DFT results

When an O atom (bonded to 1 In and 3 Zn; 3.88 Å from the defect) at an O vacancy (charge +2; the missing O was bonded to 3 In and 2 Zn; nearest metals Zn at 2.2 Å, In at 2.4 Å, In at 2.4 Å, Zn at 2.4 Å and In at 2.6 Å) in amorphous In-Zn oxide (In:Zn = 1:2) is calculated with r2SCAN meta-GGA (remark: not checked against measurements; a learned potential made the glass; without the cell's charged background, about 0.2 eV higher per unit of positive charge; with the core hole its sign may differ), the initial-state contribution to the O 1s binding energy shift from the average over O atoms in the defect-free film is 0.57 eV and the initial-state O 1s core-level shift (CLS) from the same atom's binding energy in the pristine structure is 0.11 eV.

When an isolated system of one neutral neon atom and one neutral bromine atom (lowest electronic state found, head-on collision, by centre-of-mass energy) is calculated with scalar-relativistic ωB97M-V (remark: not checked against measurements), the minimum interatomic separation R_min in a collision at 1 eV is 2.072 angstrom, the minimum interatomic separation R_min in a collision at 3 eV is 1.785 angstrom, the minimum interatomic separation R_min in a collision at 10 eV is 1.452 angstrom, the minimum interatomic separation R_min in a collision at 30 eV is 1.149 angstrom, the minimum interatomic separation R_min in a collision at 100 eV is 0.880 angstrom and the minimum interatomic separation R_min in a collision at 300 eV is 0.667 angstrom.

We ran ωB97M-V//ωB97X-D3(BJ) on the gas-phase dissociative electron attachment e⁻ + Mg(OH)(OMe) → Mg(OMe)⁻ + OH (remark: not checked against measurements) and found that its 0 K thermochemical limit for the reaction is 3.43 eV.

We ran PBE0-D3(BJ)//ωB97X-D3(BJ) on the electron-induced dipolar dissociation of gaseous SbCl2(SH) into SbCl2⁺ and SH⁻ (remark: not checked against measurements) and found that its 0 K thermochemical limit for the reaction is 8.73 eV.

When layered hexagonal (held flat) AlN with Zn on 33.3% of the cation sites and V on 16.7% of the cation sites (stress-free, one quasi-random Al24Zn16V8N48 cell) is calculated with HSE06 on r2SCAN+rVV10 geometries (remark: not checked against measurements), the total energy difference with respect to the wurtzite phase is 191.1 meV per formula unit.

We ran r2SCAN + T-matrix and Boltzmann transport on La on C's site in 4H-SiC (P63mc) (4H polytype, hexagonal (h) C site, charge -1, La relaxed off the site, no free-carrier scattering, 1e20 defects/cm³) (remark: this method missed its lab check on dopants that give free carriers) and found that its mean phonon-defect scattering rate at 2 THz (mass perturbation only) is 2.0 ns⁻¹, its mean phonon-defect scattering rate at 3 THz (mass perturbation only) is 18 ns⁻¹, its mean phonon-defect scattering rate at 4 THz (mass perturbation only) is 170 ns⁻¹, its mean phonon-defect scattering rate at 6 THz (mass perturbation only) is 230 ns⁻¹, its mean phonon-defect scattering rate at 8 THz (mass perturbation only) is 72 ns⁻¹ and its mean phonon-defect scattering rate at 12 THz (mass perturbation only) is 77 ns⁻¹.

When H2O on β-Si3N4(0001) with 6.0 F and 6.0 NH per nm² (coverage 0.67 per nm², intact) is calculated with RPA@PBEsol//r2SCAN+rVV10 (remark: not checked against measurements), the adsorption energy E_ads (negative = exothermic) is -0.33 eV.

We ran transition-state theory on optB88-vdW//r2SCAN+rVV10 on the reaction MoO2Cl2 → MoO2Cl* + Cl* at a full inhibitor layer of trimethylamine (bound by NMe3 → C3H8N* + ½ H2; 3.3 per nm²) on clean molybdenum (110) surface (1.54 nm² cell, gas at 10 Pa) (remark: not checked against measurements; the product can fall back, so it assumes a further step that takes 1 s; with estimated vibrations) and found that its log₁₀ of the net reaction rate per surface site (s⁻¹) at 250 °C, side reactions ignored is -5.1, its log₁₀ of the net reaction rate per surface site (s⁻¹) at 400 °C, side reactions ignored is -3.9 and its log₁₀ of the net reaction rate per surface site (s⁻¹) at 550 °C, side reactions ignored is -3.2.

We ran r2SCAN + defect scattering theory on substitutional Cu (Cu_Ag) in cubic Ag (Fm-3m, #225) and found that its Δρ_0/c in the dilute limit is 0.057 μΩ cm per at.%.

We ran PBEsol + Kubo-Greenwood on randomly distributed substitutional Si on Ni sites in orthorhombic NiSi (Pnma, #62) (3.1 per 100 lattice sites, or 6% of the Ni sites, atoms at rest, averaged over directions) (remark: not checked against measurements; a cell changed shape, which a film might not allow) and found that its residual resistivity ρ_0 is 43.0 μΩ·cm and its residual resistivity per unit defect concentration is 14 μΩ cm per % of sites.

We ran r2SCAN meta-GGA on a complex of Ga substituting for In and a missing O atom (Ga_In–V_O) in bixbyite In2O3 (Ia-3, #206) (charge +2, on the In site with 6 O at 2.13 to 2.23 Å) and found that its net Bader charge of one oxygen atom located 3.3 Å from the centre of the defect is -1.27 e, its ⟨q_Bader⟩ over 2 O atoms at 3.4 Å from the defect centre is -1.28 e, its net Bader charge of one oxygen atom located 3.8 Å from the centre of the defect is -1.28 e, its ⟨q_Bader⟩ over 2 O atoms at 4.3 Å from the defect centre is -1.28 e and its net Bader charge of one indium atom located 4.3 Å from the centre of the defect is 1.94 e.

We ran CCSD(T)//ωB97X-D3(BJ) on dissociative electron attachment to gas-phase SiH(OSiH3) forming SiH3O⁻ and SiH (remark: not checked against measurements) and found that its 0 K thermochemical limit for the reaction is 2.07 eV.